| compound | symmetry | system | functional | remark | result |
|---|---|---|---|---|---|
| Ti₃GeN₂ | P6₃/mmc, No. 194 | (112̄0)-plane biaxial strain: -2.25%, cell clamped out of plane | DFT-r2SCAN | - | DOS within ~0.4 eV of E_F 0.410 states/eV per atom; strain-induced change in total energy 20.14 meV atom⁻¹; average in-plane stress (σ_xx + σ_yy)/2 (tensile > 0) -12.88 GPa |
| CoZrGe | Pnma, No. 62 | +1% strain applied along the [010] axis | DFT-r2SCAN | - | DOS within ~0.4 eV of E_F 0.676 states/eV per atom; strain-induced change in total energy 1.056 meV atom⁻¹; uniaxial stress σ (positive in tension) 1.989 GPa |
| Sn₃CuO₄ | P4mm, No. 99 | (001)-plane biaxial strain: +2%, cell clamped out of plane | rev-vdW-DF2 | - | DOS within ~0.4 eV of E_F 0.281 states/eV per atom; strain-induced change in total energy 7.521 meV atom⁻¹; average in-plane stress (σ_xx + σ_yy)/2 (tensile > 0) 3.714 GPa |
| Hf3Fe2Ni | I4/mmm | I4/mmm order with 67% unlike pairs | DFT-PBEsol | - | DOS within ~0.4 eV of E_F 0.789 states/eV per atom; Hill shear modulus 65.49 GPa; VRH Young's modulus 175.2 GPa; maximum phonon frequency at Γ (simulation cell) 224.6 cm⁻¹; ΔE vs. P4/mmm order 3.958 meV atom⁻¹; ν_VRH 0.338 |
| Sn₃Ge₂Si | P3m1, No. 156 | -0.75% biaxial strain parallel to (0001) | DFT-r2SCAN | - | DOS within ~0.4 eV of E_F 0.128 states/eV per atom; strain-induced change in total energy 1.244 meV atom⁻¹; average in-plane stress (σ_xx + σ_yy)/2 (tensile > 0) -0.863 GPa |
| Co4CuSe8 | F-43m | - | SCAN | - | DOS within ~0.4 eV of E_F 0.455 states/eV per atom |
| ScHf3C2Te2 | P-6m2 | - | DFT (LDA) | - | DOS within ~0.4 eV of E_F 0.331 states/eV per atom |
| Cu₂MgO₃ | Pmmn, No. 59 | +1% strain applied along the [100] axis | DFT-PBEsol | doubtful: the average over energy may be far from the value at the Fermi level itself, and can even change the other way | DOS within ~0.4 eV of E_F 0.360 states/eV per atom |
| Ga₂AuAgS₈ | P1̄, No. 2 | - | DFT-r2SCAN | - | DOS within ~0.4 eV of E_F 0.350 states/eV per atom |
| Ir₃Fe | Pm3̄m, No. 221 | - | WC | - | DOS within ~0.4 eV of E_F 1.098 states/eV per atom; largest local spin magnetic moment μ_spin 2.211 Bohr magnetons |
| Ag₆SeO₆ | R3̄, No. 148 | in the unit cell of Ag₆TeO₆ | DFT-PBEsol | - | DOS within ~0.4 eV of E_F 0.297 states/eV per atom |
| Cu₃AsS₄ | Pc, No. 7 | - | DFT-r2SCAN | - | DOS within ~0.4 eV of E_F 0.607 states/eV per atom; ΔE vs. Pmn21 order 74.93 meV atom⁻¹ |